Calculated properties

HgZn$_{2}$S$_{2}$Se (Imm2) / PET-OMAD-S (machine-learned potential) / lowest zone-center optical phonon frequency (negative if imaginary): 37.72 1/cm
Hf$_{3}$W$_{3}$C$_{5}$N (P31m) / r²SCAN / mean atomic volume: 11.4 A^3/atom
Si$_{4}$GeC$_{3}$ (P$\bar{4}$3m) / PW91 (remark: doubtful) / average DOS within approximately ±0.4 eV of the Fermi level: 0.107 states/eV per atom
anti-CdI2-type Ti$_{2}$O, (10$\bar{1}$0) facet, d$_{slab}$ = 7.7 Å / GGA-PBEsol / average DOS within approximately ±0.2 eV of the Fermi level: 1.409 states/eV per atom
HfTiO4 (Pmn21), (100) surface, 5.8 Å film / GGA-PBEsol / surface energy: 0.42 J/m²
D019 ZrNi$_{3}$ (P6$_{3}$/mmc), v$_{\mathrm{Ni}}$ (q = 0) defect, Ni-rich limit, 24-atom supercell / AM05 (remark: doubtful: it includes the strain energy of another functional's geometry) / formation energy: 1.87 eV
Sn$_{2}$GeTe$_{6}$, atomically thin sheet / PBE+D3(BJ) / average DOS within approximately ±0.4 eV of the Fermi level: 0.588 states/eV per atom
half-Heusler MnPtSn (F$\bar{4}$3m), Ir$_{\mathrm{Pt}}$ defect, 25% Ir doping / r²SCAN / average DOS within approximately ±0.4 eV of the Fermi level: 0.566 states/eV per atom / spin polarization near E$_{F}$: -22.82 % / cell spin magnetic moment: 15.69 μB / largest on-site spin moment: 4.055 μB